formula & space group & system & functional & result & experimental value \\
\hline
beta-cristobalite AlPO$_4$ & - & - & HSE06 & density ρ 1.931 g/cm3; mean distance to the closest neighbouring atom 1.551 Å; a-axis lattice constant 7.486 Å; ⟨d⟩ from the P site to its 4 NNs 1.517 Å & a = 7.21 Å (high-cristobalite, high-temperature form); AlPO4 (trigonal, P3121): density 2.556 g/cm³ (single crystal, 298 K) \\
Cd$_5$STe$_4$ & I$\bar{4}$m2 & - & r2SCAN & density ρ 5.543 g/cm3; mean distance to the closest neighbouring atom 2.762 Å; a-axis lattice constant 4.562 Å; c lattice constant 31.80 Å; ⟨d⟩ from the Cd site to its 4 NNs 2.784 Å & - \\
Si5GeP6 & Cm & - & r²SCAN+D3(BJ) & density ρ 2.695 g/cm3; mean distance to the closest neighbouring atom 2.264 Å; a-axis lattice constant 6.123 Å; b 10.61 Å; c lattice constant 7.839 Å; lattice angle β of the conventional cell 105.1 degrees & - \\
YGeNO$_2$ & Imma & - & r2SCAN & density ρ 6.404 g/cm3; mean distance to the closest neighbouring atom 1.998 Å; a-axis lattice constant 5.313 Å; b 7.412 Å; c lattice constant 5.466 Å; ⟨d⟩ from the Y site to its 11 NNs 2.641 Å & - \\
Fr4Na4TeSe3 & I4mm & - & r2SCAN & density ρ 5.085 g/cm3; mean distance to the closest neighbouring atom 3.263 Å; a-axis lattice constant 7.243 Å; c lattice constant 16.79 Å; average distance from Te to its 4 nearest neighbors 3.117 Å; average distance from Se to its 4 nearest neighbors 2.979 Å & - \\
Ni$_2$PdSn & P6$_3$/mmc & - & r2SCAN & density ρ 9.876 g/cm3; mean distance to the closest neighbouring atom 2.471 Å; a-axis lattice constant 4.180 Å; c lattice constant 7.613 Å; ⟨d⟩ from the Pd site to its 8 NNs 2.672 Å & - \\
Zn$_3$TiRh$_4$ & P4/mmm & - & r2SCAN & density ρ 10.06 g/cm3; mean distance to the closest neighbouring atom 2.598 Å; a-axis lattice constant 4.241 Å; c lattice constant 6.017 Å; ⟨d⟩ from the Zn site to its 8 NNs 2.598 Å & - \\
LiCaSeCl & R3m & - & r2SCAN & density ρ 2.237 g/cm3; mean distance to the closest neighbouring atom 2.589 Å; a-axis lattice constant 4.461 Å; c lattice constant 20.86 Å; ⟨d⟩ from the Ca site to its 4 NNs 2.746 Å & - \\
Ru$_2$O$_3$ & Immm & - & r2SCAN & density ρ 7.513 g/cm3; mean distance to the closest neighbouring atom 2.050 Å; a-axis lattice constant 3.195 Å; b 4.096 Å; c lattice constant 8.449 Å; ⟨d⟩ from the Ru site to its 6 NNs 2.062 Å & - \\
HfNbTa$_2$Ge$_2$ & Cmcm & - & r2SCAN & density ρ 12.14 g/cm3; mean distance to the closest neighbouring atom 2.717 Å; a-axis lattice constant 5.415 Å; b 14.51 Å; c lattice constant 5.418 Å; average distance from Hf to its 5 nearest neighbors 2.757 Å & - \\
Ga4PAsSb2 & P3m1 & - & r2SCAN & density ρ 5.197 g/cm3; mean distance to the closest neighbouring atom 2.493 Å; a-axis lattice constant 4.128 Å; c lattice constant 13.60 Å; ⟨d⟩ from the Ga site to its 4 NNs 2.538 Å & - \\
CaAu$_2$Sn$_2$ & I4/mmm & - & r2SCAN & density ρ 9.056 g/cm3; mean distance to the closest neighbouring atom 2.906 Å; a-axis lattice constant 4.689 Å; c lattice constant 11.20 Å; ⟨d⟩ from the Sn site to its 5 NNs 2.745 Å & - \\
HfTa$_3$C$_4$ & Pm$\bar{3}$m & - & r2SCAN & density ρ 14.03 g/cm3; mean distance to the closest neighbouring atom 2.250 Å; a-axis lattice constant 4.499 Å; ⟨d⟩ from the Ta site to its 6 NNs 2.250 Å & - \\
SrLaAgSe$_3$ & Cmcm & - & r2SCAN & density ρ 5.686 g/cm3; mean distance to the closest neighbouring atom 2.786 Å; a-axis lattice constant 4.295 Å; b 13.91 Å; c lattice constant 11.17 Å; ⟨d⟩ from the La site to its 6 NNs 3.041 Å & - \\
In$_8$N$_5$P$_3$ & P3m1 & - & r2SCAN & density ρ 5.922 g/cm3; mean distance to the closest neighbouring atom 2.265 Å; a-axis lattice constant 3.769 Å; c lattice constant 24.65 Å; mean radius of the first coordination shell around the indium site 2.296 Å & - \\
La2ZnCd & Pmm2 & - & r2SCAN & density ρ 6.808 g/cm3; mean distance to the closest neighbouring atom 3.268 Å; a-axis lattice constant 3.782 Å; b 5.281 Å; c lattice constant 5.564 Å; ⟨d⟩ from the Cd site to its 12 NNs 3.412 Å & - \\
YLaO$_3$ & R32 & - & r2SCAN & density ρ 5.714 g/cm3; mean distance to the closest neighbouring atom 2.309 Å; a-axis lattice constant 6.031 Å; c lattice constant 15.27 Å; ⟨d⟩ from the La site to its 6 NNs 2.447 Å & - \\
Rb3K3TeS2Se3 & R3 & - & HSE06 & density ρ 2.942 g/cm3; mean distance to the closest neighbouring atom 2.870 Å; a-axis lattice constant 9.196 Å; c lattice constant 18.55 Å; mean nearest-neighbour (NN) separation for tellurium 2.586 Å; mean nearest-neighbour (NN) separation for sulfur 2.280 Å & - \\
HfNb$_2$Pt & P4$_2$/mmc & - & r2SCAN & density ρ 12.94 g/cm3; mean distance to the closest neighbouring atom 2.684 Å; a-axis lattice constant 5.203 Å; c lattice constant 5.304 Å; ⟨d⟩ from the Hf site to its 14 NNs 3.041 Å & - \\
Mg$_4$O$_3$S & I$\bar{4}$2m & under an applied pressure of 12 GPa & r2SCAN & density ρ 3.152 g/cm3; mean distance to the closest neighbouring atom 1.998 Å; ⟨d⟩ from the Mg site to its 3 NNs 1.955 Å & - \\
GeHfN$_2$O & Cm & - & r2SCAN & density ρ 5.613 g/cm3; mean distance to the closest neighbouring atom 1.831 Å; a-axis lattice constant 11.36 Å; b 3.220 Å; c lattice constant 5.397 Å; lattice angle β of the conventional cell 117.8 degrees & - \\
Ta$_2$TiMo$_3$ & P4/mmm & - & r2SCAN & density ρ 11.81 g/cm3; mean distance to the closest neighbouring atom 2.766 Å; a-axis lattice constant 3.201 Å; c lattice constant 9.576 Å; ⟨d⟩ from the Ti site to its 8 NNs 2.758 Å & - \\
CaZn$_3$Se$_4$ & Pm & - & r2SCAN & density ρ 4.486 g/cm3; mean distance to the closest neighbouring atom 2.486 Å; a-axis lattice constant 6.756 Å; b 4.117 Å; c lattice constant 7.349 Å; lattice angle β of the conventional cell 90.52 degrees & - \\
Sn & Cmce & - & PBEsol & density ρ 7.466 g/cm3; mean distance to the closest neighbouring atom 3.175 Å; a-axis lattice constant 10.36 Å; b 6.447 Å; c lattice constant 6.324 Å; mean radius of the first coordination shell around the tin site 3.284 Å & Sn (white (β), I41/amd): density 7.28 g/cm³ (298 K) \\